Q: What does DFT (r2SCAN) give for Ba2CuF6 (I4/mmm)?
A: The net spin moment is 0.00 Bohr magnetons per atom.

Task: estimate the DFT (r2SCAN) result for Na3PtGa3O8 (R-3m, #166).
Answer: principal component of the electric field gradient at the sodium site -1.03 ×10²¹ V/m², (Vxx − Vyy)/Vzz at the Na site 0.41, magnitude of the Na quadrupole coupling constant 2.59 MHz, Na NQR frequency ν_NQR (highest line) 1.33 MHz, principal component of the electric field gradient at the gallium site 3.08 ×10²¹ V/m² and (Vxx − Vyy)/Vzz at the Ga site 0.25

Q: What does DFT (r2SCAN) give for HfTa(PO4)3 (R3c, #161)?
A: The hole effective mass in the ab plane is 6.7 m₀ and the c-axis hole mass mh,c is 6.0 m₀.

Task: estimate the hybrid DFT (HSE06) result for RhSbSe4 (C2/m, #12).
Answer: calculated energy gap 0.63 eV

Task: estimate the DFT (r2SCAN) result for Y8C3OSe3 (R-3m, #166).
Answer: product of resistivity and electron mean free path along the least favourable axis 51.0 ×10⁻¹⁶ Ω m²

Task: estimate the r²SCAN+rVV10 result for Ag3HfS4 (P-43m).
Answer: partial DOS of Ag 4d states at EF per eV and Ag atom 0.51, partial DOS of Hf 5d states at EF per eV and Hf atom 0.086 and partial DOS of S 3p states at EF per eV and S atom 0.96

Task: estimate the r²SCAN+U result for Rb2NpF7 (C2/c, #15).
Answer: F 2p electron count per atom (filled states) 5.5 and VBM-referenced center of mass of the occupied F 2p partial DOS -2.27 eV

Task: estimate the r²SCAN+U result for KNaNpCl6 (P-31c, #163).
Answer: average QTAIM atomic volume of K 22.6 Å^3, average QTAIM atomic volume of Na 9.3 Å^3, average QTAIM atomic volume of Np 18.4 Å^3 and average QTAIM atomic volume of Cl 37.2 Å^3